Calculations on a shorted capacitor of wurtzite AlN (0001) between Al(111) electrodes (8 cation planes thick, fcc Al strained to fit the film, abrupt single-domain model, polarized from bottom to top, with one N vacancy in the layer of cation plane 7 from the bottom, one per 58 Å², neutral cell) with r²SCAN+rVV10 (remark: not checked against measurements; an electrode reconstructed) yield a distance from the emptied site to the nearest Al (after relaxation) of 1.91 Å.
Calculations on the point defect Ni_Ge in tetragonal germanium oxide (charge -2, spin 1, about D2h symmetry, nucleus: Ni with 6 O at 1.99 to 2.01 Å, part of the defect and with the most spin) with DFT-HSE06 (remark: not checked against measurements) yield a quadrupole coupling eQVzz/h of ⁶¹Ni of -1.35 MHz and a field-gradient asymmetry η of 0.57.
Calculations on a bilayer of GaSe-type Ga2SSe (Se-Ga-Ga-S from the bottom) on GaSe-type Ga2SSe (S-Ga-Ga-Se from the bottom) with its upper layer shifted 5/12 of the cell's long diagonal from AbbA AbbA stacking (sites lettered from the bottom, anions in capitals, AbbA BccB is at 1/3) with r²SCAN+rVV10 (remark: not checked against measurements) yield an energy relative to AbbA BccB stacking of 6.87 meV per unit cell, an interlayer spacing between the facing atomic planes of 3.402 Å and an electrostatic potential step (vacuum above minus below) of -10.7 mV.
With LAK on r²SCAN geometries, we obtain for an O atom (bonded to 2 Ga and 1 Zn; 3.51 Å from the defect) at interstitial H (charge -1; as a hydroxyl; nearest metals Ga at 2.3 Å, Ga at 2.6 Å, Ga at 2.7 Å, Zn at 3.0 Å and Ga at 3.2 Å) in gallium zinc oxide (amorphous, 5 Ga per 1 Zn) (remark: such values missed their lab check; a learned potential made the glass; metals trap two of the electrons; includes a lasting rearrangement of the glass) a quadrupole coupling C_Q of ¹⁷O of 3.98 MHz.
With TASK on r²SCAN+rVV10 geometries, we obtain for the short-circuited Mo(110)/Pca2_1-Hf0.5Zr0.5O2(001)/Mo(110) heterostructure (8 cation planes thick, ordered alloy, bcc Mo strained to fit the film, abrupt single-domain model, polarization counted from cubic fluorite, with Al in place of the metal of the electrode's first plane at its top interface, at the bottom electrode) (remark: the same calculation in r2SCAN+rVV10 missed its lab check; an electrode reconstructed; includes any change in the interface's bonding) a change in the electron barrier on polarization switching (pointing away from the electrode minus toward it) of -0.05 eV.
Calculations on an O vacancy with added H near the interface of Al2O3 on GaN(0001) (2.7 Å into the amorphous Al2O3 from interface 1, the Ga face, (0001), of GaN against Al2O3) with DFT-r2SCAN (remark: one site in one model; shallow levels aren't counted; the passivant doesn't stay bonded at the defect; includes a wider rearrangement of the stack; its depth differs with its charge) yield a stable charge with the Fermi level at the VBM of GaN of 3 e and a stable charge with the Fermi level at the CBM of GaN of 1 e.
With PBEsol on HSE06 geometries, we obtain for an N vacancy (charge +1; 3.4 Å into the GaN from the interface; nearest its centre are Ga at 1.9 Å, Ga at 1.9 Å and Ga at 2.0 Å) in a stack of SiO2-covered GaN(1-100) (remark: atoms' shifts narrowly missed their lab check; one small model of the interface) an initial-state N 1s binding-energy shift caused by the defect (mean over 2 atoms 3.2 Å from the defect's centre, the higher in value of 2 sorts there) of 0.72 eV, an initial-state Ga 2p binding-energy shift caused by the defect (one atom 3.2 Å from the defect's centre) of 0.45 eV, an initial-state N 1s binding-energy shift caused by the defect (mean over 2 atoms 3.3 Å from the defect's centre, the lower in value of 2 sorts there) of 0.40 eV and an initial-state N 1s binding-energy shift caused by the defect (one atom 3.3 Å from the defect's centre, the higher in value of 2 sorts there) of 0.72 eV.
With r²SCAN ΔSCF, we obtain for a Hf atom (bonded to 7 O at 1.97 to 2.34 Å; bonded to the added O; 2.8 Å into the monoclinic HfO2(010) from the electrode's outer plane) at interstitial O (3.8 Å into the monoclinic HfO2(010) from the electrode's outer plane) in a stack of monoclinic HfO2(010) film with Mo(110) top and bottom electrodes and 5.6 × 10¹⁴ cm⁻² of extra oxygen (remark: atoms' shifts narrowly missed their lab check; one small model of the interface; includes a wider rearrangement of the stack; atoms move off their sites; without the defect, a final state screened by an electron from the metal, up to 1 eV under the poorly screened one; a final state screened by an electron from the metal, up to 1 eV under the poorly screened one; the frozen core made Hf's shifts 21% too large in test molecules) a core-level Hf 4f binding-energy shift (relative to the same atom without the defect) of 0.13 eV.
With DFT (LDA), we obtain for w-Zn0.67Mg0.33O with 2.08% Si and 2.08% compensating vacancies on the cation sublattice (zero stress, one Zn30Mg16SiO48 special quasirandom structure (SQS), single-domain) (remark: not checked against measurements) a piezoelectric constant e33 of 1.47 C/m², a piezoelectric constant e31 of -0.68 C/m², a piezoelectric constant e15 of -0.49 C/m² and a piezoelectric constant e31,f of a clamped film of -1.48 C/m².
With r²SCAN with HSE06 band edges, we obtain for the point defect Sc_Hf in ordered Hf0.5Zr0.5O2 in P-1, No. 2 (ordered alloy, chemical potentials referenced to the elemental phases) (remark: not checked against measurements) a formation energy with Fermi level in mid gap of 1.01 eV and a most stable charge with Fermi level in mid gap of -1 e.
Calculations on a Nb atom (in Cl3Nb; bonded to 3 Cl, and to 2 O of the surface) of the adsorbed product of the step O-H* + O-NbCl4* → (O)2NbCl3* + HCl (earlier: NbCl5 binds at O-H and loses Cl as HCl) on amorphous SiO2 surface with OH at an areal density of 4.1 nm⁻² (0.69 nm⁻² coverage) with r²SCAN ΔSCF on r²SCAN+rVV10 geometries (remark: its lab check passed, but had no case like this; one small patch, and a learned potential made the glass; the surface is metastable, as it has a lower form; its calibration, in a metal, may not carry over; the product may have lower forms; less sure, as electrons probably drifted into a level that the hole pulls down; less sure for a transition metal in a compound) yield a core-level Nb 3d5/2 binding energy (from the vacuum level of the adsorbate-free surface, calibrated to one measured line) of 214.13 eV.
Calculations on the band of the rock of NH2 bonded to Si (the lower in wavenumber of 2 such; 2 modes per cell) at the reacting site after the step N-H* + MoF6 → N-MoF5* + HF on β-Si3N4(0001) with 6.0 NH2 and 6.0 NH per nm² (1.5 nm² cell) with DFT-PBEsol (remark: not checked against measurements; other bonds also changed, which the equation doesn't show; the product may have lower forms; rough, from few k-points) yield an infrared intensity (per cell, summed over both in-plane directions) of 410 km/mol.